Crystal; Symmetry; Case; experiment; Functional; Result
rhombohedral Al₇P₄Sb₃; No. 160; with the lattice vectors of Ga₇P₄Sb₃; -; r2SCAN meta-GGA; calculated smallest valence-to-conduction band gap at the same k-point 0.826 eV
orthorhombic CaSc₂O₄; No. 62; under 20 GPa pressure; -; DFT (PBEsol); calculated smallest valence-to-conduction band gap at the same k-point 3.274 eV
tetragonal Na₄UO₅; No. 87; -; -; LAK; calculated smallest valence-to-conduction band gap at the same k-point 2.531 eV
K2CaPbBr6; Fm-3m; -; -; SCAN; calculated smallest valence-to-conduction band gap at the same k-point 4.143 eV
wurtzite InSb; -; -; InSb (F-43m): band gap = 0.17 eV (298 K); HSE06 hybrid DFT; calculated smallest valence-to-conduction band gap at the same k-point 0.297 eV
Bi2GeO5; Cmc21; -; Bi2GeO5 (orthorhombic, Cmc21): optical gap = 3.35 eV (powder, nanostructure, from absorption edge near 370 nm, nanosheet microflowers, UV-vis diffuse reflectance); PBE0-1/3; calculated smallest valence-to-conduction band gap at the same k-point 5.196 eV
monoclinic RbKLiAs; No. 11; -; -; SOGGA; calculated smallest valence-to-conduction band gap at the same k-point 0.773 eV
rhombohedral LiLuS₂; No. 166; -4.5% isotropic strain within the (0001) plane; -; HSE06 hybrid DFT; "calculated smallest valence-to-conduction band gap at the same k-point 3.804 eV; directionally averaged hole effective mass (harmonic mean) 0.494 m_e; strain-induced change in total energy 39.87 meV/atom; average in-plane normal stress (+ tensile, − compressive) -7.808 GPa"
Ba2Sr4N3H3; C2/m; +1.5% biaxial strain in the (010) plane, other dimensions held; -; HSE03; "calculated smallest valence-to-conduction band gap at the same k-point 2.413 eV; strain-induced change in total energy 2.455 meV/atom; average in-plane normal stress (+ tensile, − compressive) 1.228 GPa"
orthorhombic BiF₃; No. 63; -; -; evGW@r2SCAN; "calculated smallest valence-to-conduction band gap at the same k-point 7.912 eV; median optical transition energy 11.34 eV"
2H-BaNiO3; P63/mmc; +2% biaxial strain in the (0001) plane, other dimensions held; -; TASK; calculated smallest valence-to-conduction band gap at the same k-point 1.810 eV
orthorhombic SeO₃; No. 63; under 1 GPa pressure; -; rev-vdW-DF2; calculated smallest valence-to-conduction band gap at the same k-point 1.665 eV
triclinic tetrathiafulvalene (C₆H₄S₄); -; under 1.5 GPa pressure; -; HSE06+D3(BJ); "calculated smallest valence-to-conduction band gap at the same k-point 2.457 eV; directionally averaged hole effective mass (harmonic mean) 1.880 m_e"
monoclinic C₈H₈BrNO₂; No. 4; under 2 GPa pressure; -; HSE06+D3(BJ); calculated smallest valence-to-conduction band gap at the same k-point 3.545 eV
orthorhombic ZnSiN2; Pna21; -; -; HSE06 hybrid DFT; "calculated smallest valence-to-conduction band gap at the same k-point 5.187 eV; directionally averaged hole effective mass (harmonic mean) 1.079 m_e"
ε-TeI₄; -; -; -; rev-vdW-DF2; calculated smallest valence-to-conduction band gap at the same k-point 1.400 eV
rhombohedral MgLu₂SiO₆; No. 148; -; -; HSE06 hybrid DFT; calculated smallest valence-to-conduction band gap at the same k-point 6.957 eV
triclinic C₅H₆N₂O₅; No. 2; -; -; HSE06+D3(BJ); "calculated smallest valence-to-conduction band gap at the same k-point 3.727 eV; directionally averaged hole effective mass (harmonic mean) 2.080 m_e"
monoclinic BaCuBiS₃; No. 11; -; -; N12-SX; calculated smallest valence-to-conduction band gap at the same k-point 1.905 eV
tetragonal Ca₂SbH; No. 129; -; -; HSE06 hybrid DFT; "calculated smallest valence-to-conduction band gap at the same k-point 1.861 eV; Hill-averaged shear modulus G_H 32.81 GPa; isotropic Young's modulus in the Voigt–Reuss–Hill (VRH) scheme 78.96 GPa; elastic tensor component C11 81.89 GPa; elastic tensor component C12 26.13 GPa; elastic tensor component C13 16.79 GPa"
Cu2CdSiS2Se2; C2; +0.75% shear strain between [100] and [010]; -; HSE06 hybrid DFT; "calculated smallest valence-to-conduction band gap at the same k-point 1.884 eV; directionally averaged hole effective mass (harmonic mean) 0.446 m_e; strain-induced change in total energy 0.146 meV/atom; tangential stress 0.286 GPa"
monoclinic C₆F₆; No. 14; -; -; r2SCANh; calculated smallest valence-to-conduction band gap at the same k-point 4.550 eV
rhombohedral SnSc₆Te₁₀; No. 166; -; -; HSE06+D3(BJ); calculated smallest valence-to-conduction band gap at the same k-point 1.332 eV
monoclinic C₁₈H₁₄N₂O₂Se₂; No. 14; -; -; HSE06+D3(BJ); calculated smallest valence-to-conduction band gap at the same k-point 2.525 eV